polar orthorhombic HfO2 (Pca2₁) with N on 3.12% of anion sites, charge-compensated by vacancies on 1.56% of O sites, (001) film strained -2% biaxially, Hf32O61N2 model cell, polarization reversed uniformly by way of the tetragonal structure / LDA (remark: not checked against measurements) / switching barrier E_b 62.0 meV per formula unit / energy of the polarization-reversed state with respect to the starting state, for a fixed dopant arrangement 16.6 meV per formula unit / ½ΔP on switching, c-axis component 57.6 μC cm⁻²
Pca2₁ Hf0.5Zr0.5O2 with 6.25% Sn on the cation sites, (001) film, biaxial strain ε = -2%, one Hf15Zr15Sn2O64 quasirandom cell, lowest-lying unconstrained +P to −P path found, 32 f.u. / LDA (remark: not checked against measurements; the path passes a structure below both polar states) / switching barrier E_b 32.4 meV per formula unit